Compound, Space group, System, Functional, Remark, Unpaired-spin count for q = +3, Unpaired-spin count for q = +1, Unpaired-spin count for q = 0, Unpaired-spin count for q = -3
VMg₂N₃, #36, vanadium vacancy, r²SCAN with HSE06 band edges, further charges may be stable, 0.00, 0.00, 1, 2